Calculated properties

Calculations on substitutional I on the Te site (ITe) (site 1 of 3) in TiSn3S4Te4 [No. 8] (substitution level 1/8) with MACE-MPA-0 (machine-learned potential) yield an energy of substitution of -0.5 eV.

Calculations on substitutional Pb on the Ti site (PbTi) (10-fold site) in Ti3Cu4 [No. 139] (substitution level 1/15) with r2SCAN yield an energy of substitution of 1.5 eV.